Computed values

Crystal & Symmetry & Case & Theory & Remark & Result \\
\hline
amorphous In-Ga-Zn-O (In:Ga:Zn = 1:2:1) & - & O atom (neighbours Ga at 1.83 Å (which has 5 O), Zn at 1.86 Å (4 O), Zn at 2.00 Å (5 O)), quenched structure 4, no defects, broadening of 1 eV, energy axis shifted so the ZnO peak matches experiment & LAK with a full core hole on r2SCAN geometries & such values missed their lab check; a learned potential made the glass & photon energy at which the O K-edge absorption cross section first reaches 0.25 Mb 532.17 eV; centre of gravity of the oxygen K-edge X-ray absorption spectrum over 528–548 eV 538.63 eV; position of the 1st of 2 absorption peaks at the O K edge 534.6 eV; O K-edge absorption peak energy (2nd of 2 peaks) 539.6 eV \\
an extra Cl atom in amorphous Ru50Ta50 & - & mean over cells, most stable site half filled in equilibrium with ideal Cl2 gas & PBEsol on rescaled r2SCAN geometries & not checked against measurements; a site's energy may be too low, if the glass itself settled; a learned potential made the glass & log₁₀(p/bar) of the gas at 25 °C 28.9; log₁₀(p/bar) of the gas at 100 °C 24.9; log₁₀(p/bar) of the gas at 400 °C 17.8 \\
Te-doped monoclinic Hf$_{0.5}$Zr$_{0.5}$O$_2$ (P21/c) with 3.12% of cation sites substituted & - & zero stress, one Zr$_{16}$Hf$_{15}$TeO$_{64}$ special quasirandom structure (SQS) & r2SCAN+rVV10 & not checked against measurements & Hill-averaged bulk modulus 185 GPa; VRH shear modulus 96 GPa \\
a-Si:H with C_H = 10 at.% (simulation cell: H$_{12}$Si$_{108}$) & - & reaction Si-H + HF → Si-F + H2 of one molecule with one Si-H bond, at one 1.49 Å bond picked for a low transition state, with the attacked Si bonded to H at 1.49, H at 1.49, Si at 2.30 and Si at 2.30 Å, and the leaving H to Si at 1.49 Å, the 1st of 2 such & r2SCAN+rVV10 & this method missed its lab check on reaction energies; a learned potential made the glass; some cells of the glass have a lower form & ΔG of reaction with the byproduct outgassed at 25 °C, 1 bar per gas -1.06 eV; ΔG of reaction with the byproduct outgassed at 400 °C, 1 bar per gas -0.98 eV; ΔG of reaction with the byproduct outgassed at 900 °C, 1 bar per gas -0.91 eV \\
oxidation of the Si-Si bond in the silicon cluster model SiH$_2$(OH)-SiH$_2$OH by H$_2$O$_2$ in aqueous solution & - & 3 additional explicit water molecules, 1 M etchant, stepwise oxidation & PBE0-D3(BJ)/SMD//B3LYP-D4 & this method missed its lab check; the change with temperature is unreliable & decadic logarithm of the Eyring–Polanyi rate per bond in s⁻¹ at 80 °C with etchant at 1 mol dm⁻³ 0.1 \\
reaction HBr + Zn(OH)(OZn(OH)(H$_2$O)$_2$)(H$_2$O)$_2$ → ZnBr(OH)(H$_2$O)$_2$ + Zn(OH)$_2$(H$_2$O)$_2$ in water & - & un-ionized molecules at 1 M in pure water, without explicit solvation & DLPNO-CCSD(T)/CBS//B3LYP-D4 plus ωB97M-V/SMD solvation & checked against only a few measurements & reaction free energy at 25 °C -74.1 kJ mol⁻¹ \\
one-monolayer-thick NbOI$_2$ nanosheet adopting the NbOI$_2$ structure type & - & biaxially strained by +2%, polar distortion removed, polar-phase cell retained & r2SCAN+rVV10 & not checked against measurements & energy relative to the polar phase 134.66 meV per 8-atom cell \\
the reaction CH2CHC* → CHCHC* + H* on Si-terminated tetragonal MoSi2(112) & - & - & RPBE//rev-vdW-DF2 & - & intrinsic activation energy of the surface step, from the adsorbed reactant 1.53 eV \\
amorphous In-Ga-Zn-O (In:Ga:Zn = 1:3:2) & - & Ga atom (bonded to 4 O; 3.63 Å from the defect) at interstitial H (charge +1; as a hydroxyl; nearest metals Ga at 2.3 Å, Zn at 2.4 Å, Ga at 3.3 Å, Zn at 3.3 Å and Zn at 3.4 Å) & r2SCAN & not checked against measurements; a learned potential made the glass; without the cell's charged background, about 0.2 eV higher per unit of positive charge; with the core hole its sign may differ & initial-state ΔBE(Ga 1s) vs. the Ga mean in the defect-free film -0.10 eV; initial-state contribution to the Ga 1s binding energy shift, referenced to the same atom with no defect present 0.00 eV \\
Gd:ZrO$_2$ in the antipolar Pbca phase, 6.25 cation% Gd, with compensating V_O on 1.56% of O sites & - & lattice-matched to the polar phase's (111) plane under +2% biaxial strain, own minimum-energy orientation, cation disorder from a single Zr$_{30}$Gd$_2$O$_{63}$ SQS & HSE06 on r2SCAN+rVV10 geometries & not checked against measurements; 4f levels left out & calculated band-gap energy (counting any defect levels) 5.11 eV \\
gas-phase reaction MoO2(Me-amd)2 + H2 → MoO2H(Me-amd) + HMe-amd & - & Me-amd: N,N'-dimethylacetamidinato & transition-state theory on CCSD(T)//PBE0-D3(BJ) & not checked against measurements & log10 of the rate per molecule in s⁻¹ at a co-reactant partial pressure of 100 Pa and 200 °C -9.9; log10 of the rate per molecule in s⁻¹ at a co-reactant partial pressure of 100 Pa and 300 °C -7.6; log10 of the rate per molecule in s⁻¹ at a co-reactant partial pressure of 100 Pa and 400 °C -6.0 \\
Zn impurity at the (10-12) symmetric tilt boundary with [1-210] tilt axis in hexagonal close-packed Ru & - & one solute per 0.69 nm² of boundary area & PBEsol & only its sign in r2SCAN was checked against measurements & solute-induced change in the work of separation per solute atom in the Rice-Wang model, lowest-energy site on either fracture surface (negative = embrittling) -1.25 eV \\
a-InZnO (In:Zn = 1:3) & - & In atom (bonded to 5 O; 3.28 Å from the defect) at an O vacancy holding one H (charge +1; as H on metal; the missing O was bonded to 3 In and 1 Zn; nearest metals Zn at 2.0 Å, In at 2.1 Å, In at 2.2 Å, In at 2.7 Å and Zn at 2.8 Å) & r2SCAN & such values missed their lab check, which had only other elements; a learned potential made the glass & ¹¹⁵In quadrupolar coupling constant C_Q 204 MHz; EFG asymmetry parameter η 0.82 \\
SiH$_2$N(CH$_3$)$_2$ adsorbate on Ru/Si-terminated RuSi(110) in the CsCl structure & - & - & rev-vdW-DF2 & - & minimum bond length from adsorbed-species nitrogen to surface silicon 2.04 Å; minimum bond length from adsorbed-species silicon to surface ruthenium 2.35 Å; shortest bond from adsorbate Si to surface Si 2.63 Å; minimum bond length from adsorbed-species hydrogen to surface ruthenium 1.73 Å; intra-adsorbate C–N bond length 1.48 Å; intra-adsorbate N–Si bond length 1.87 Å \\
cubic C & Fd-3m & substitutional F atom, charge state -1, 2 unpaired electrons, free-carrier scattering neglected, defect concentration 1 × 10²⁰ cm⁻³ & HSE06 (partly with r2SCAN force constants) + T-matrix and Boltzmann transport & the same calculation in r2SCAN missed its lab check on dopants that give free carriers; leaves out scattering by the defect's spin or reorientation; from a small supercell, whose images affect the defect strongly & lattice thermal conductivity κ$_L$ at 300 K in the mass-only approximation for defect scattering 1830 W/(m·K); κ$_L$ (300 K, defect IFC perturbation only) 709 W/(m·K) \\
gas-phase dissociation Hf(OMe)3 → Hf(OMe)2 + OCH3 & - & - & PBE0-D3(BJ)//ωB97X-D3(BJ) & not checked against measurements & BDE at 0 K 4.84 eV \\